Calculated properties

Q: What does DFT (r2SCAN) give for an α-diplatinum silicide(112) slab?
A: The surface formation energy is 1.52 J/m^2.

Q: What does r2SCAN+rVV10 give for Ba2Pt2SiI2 (I4/mmm)?
A: The magnetic moment is 0.00 μB per atom.